Calculated properties

DFT-r2SCAN predicts that Cu(Si) in NiSi₂ (Fm3̄m, #225) (remark: not checked against measurements; the real crystal may never be dilute in its defects) has a formation energy relative to that of Cu's most stable site (extreme Ni-rich limit, where a native defect costs no energy) of 0.00 eV, a formation energy relative to that of Cu's most stable site (extreme Si-rich limit, where a native defect costs no energy) of 0.55 eV and a formation energy relative to that of Cu's most stable site (chemical potentials midway between their two extremes) of 0.00 eV.
r²SCAN on r²SCAN+rVV10 geometries predicts that a freestanding (011)-oriented Hf₀.₅Zr₀.₅O₂ thin film 8 cation layers thick, cut from the ferroelectric orthorhombic Pca2_1 phase (c as the polar axis, Hf layers alternating with Zr layers, 37 Å² surface cell with 3 H₂O added to each side and 1 H⁺ removed from the positive side and placed on the negative side) (remark: not checked against measurements; rough, as the bare film leaves this phase) has an energy change from the bare film (per cell, taking up H2O, negative if favorable) of -7.152 eV.